Compound  Symmetry  Case  Theory  Density of states within about 0.4 eV of the Fermi level [states/eV per atom]  Largest spin moment on one atom [μB]
PtCo2Mo  I4/mmm, tetragonal  under 5 GPa pressure  PBEsol  1.173  0.882